{"compound": "GeAs₂S₂Te₂", "space_group": "Imm2", "method": "LDA", "volume [Å³/atom]": 23.5}